{"compound": "bare C54-TiSi2(001)", "system": "surface Ti atom (bonded to 7 Si, and to C of the adsorbate; level with the adsorbate-free surface's top heavy atom) beside intact adsorbed SiMe3(NHSiMe3), coverage 0.64 per nm²", "method": "r2SCAN ΔSCF on r2SCAN+rVV10 geometries", "remark": "its lab check passed, but had no case like this; the thin slab distorts; the surface is metastable, as it has a lower form; a bond of the surface opens", "ΔBE(Ti 2p3/2) vs. the substrate peak [eV]": 0.57, "Ti 2p3/2 CLS in the initial-state approximation, relative to the substrate peak [eV]": 0.94, "final-state (screening) contribution to the Ti 2p3/2 binding energy shift from the substrate line [eV]": -0.37}
{"compound": "pristine TiN (100) facet", "system": "surface Ti atom (bonded to 5 N, and to C of the adsorbate; level with the adsorbate-free surface's top heavy atom) beside reacted hexafluorobutadiene (split into C4F5 (on Ti) and F (on Ti)), adsorbed at an areal density of 0.86/nm²", "method": "PBEsol ΔSCF on r2SCAN+rVV10 geometries", "remark": "its lab check passed, but had no case like this; other products may be lower", "ΔBE(Ti 2p3/2) vs. the substrate peak [eV]": 0.12}